Calculated properties

We ran DFT-PBE on In3Pd4Tm (#166) and found that its shear modulus is 28.2 GPa and its Young's modulus is 78 GPa.

When AgLuOSe (#59) is calculated with r2SCAN+D4, the volume is 19.5 Å³/atom.

We ran DFT (r2SCAN) on yttrium borate (#155) and found that its computed band gap is 5.38 eV.

When Fe2O2F (#15) is calculated with r2SCAN+rVV10, the density is 5.13 g/cm³, the energy above competing phases is 28 meV/atom and the cohesive energy is 5.15 eV/atom.